compound & system & functional & remark & absolute difference in E$_{vac}$ between the top and bottom surfaces [eV] \\
\hline
m-ZrO$_2$ (010) slab in vacuum (P21/c, 6 cation layers) & each surface carrying 3 added H$_2$O per 27 Å² & LDA on r²SCAN+rVV10 geometries & not checked against measurements; some molecules are loosely bound and turn easily; sensitive to the arrangement of H & 0.02 \\
a free-standing (010) film of 6 cation layers cut from polar orthorhombic (Pca21) Hf0.5Zr0.5O2 & polar axis c, Hf and Zr in alternate planes, with 3 H2O taken up on each face per 27 Å² cell & LDA on r²SCAN+rVV10 geometries & not checked against measurements; some molecules are loosely bound and turn easily; sensitive to the arrangement of H & 0.01 \\
a free-standing (001) film of 8 cation layers cut from monoclinic (P21/c) HfO2 & with 2 H2O taken up on each face per 26 Å² cell & PBEsol on r²SCAN+rVV10 geometries & not checked against measurements; sensitive to the arrangement of H & 0.00 \\